* S4 V1 W1 [P-6m2], lattice fixed to that of WMoS4: PBE+D3(BJ) N(E) within ~0.2 eV of EF 0.289 states/eV per atom, spin polarisation near the Fermi level -36.26 %, maximum site-projected spin moment 0.721 μ_B
* rutile tungsten dioxide: PW91 N(E) within ~0.2 eV of EF 0.267 states/eV per atom
* Ag6 In1 Si1 [P4/mmm]: PBE N(E) within ~0.2 eV of EF 0.286 states/eV per atom
* palladium silicide [P63/mmc], lattice fixed to that of Ni2Si: rev-vdW-DF2 N(E) within ~0.2 eV of EF 0.327 states/eV per atom